Computed values

formula  space group  system  theory  remark  E_a for diffusion in the a–b plane, formation energy included, stoichiometric material at 300 °C [eV]  c-axis diffusion activation energy Q, E_f + E_m, stoichiometric composition at 300 °C [eV]
MoSi2 (molybdenum disilicide)  No. 139  V_Mo defect  RPBE  the same calculation in r2SCAN missed its lab check on diffusion in compounds; a lower path may exist; uses lower magnetic states in which it wasn't relaxed; may not be converged with the cell's size  7.42  9.06